Simulation summary

| formula | case | theory | mean Na charge state from Bader partitioning, positive for electron loss [e] | mean Hf charge state from Bader partitioning, positive for electron loss [e] | mean O charge state from Bader partitioning, positive for electron loss [e] |
|---|---|---|---|---|---|
| HfO2 (polar orthorhombic Pca2₁) doped with Na on 6.25% of the cation sublattice and charge-balanced by vacancies on 4.69% of O sites | stress-free, one quasi-random Hf30Na2O61 cell | r2SCAN+rVV10 | 0.88 | 2.72 | -1.37 |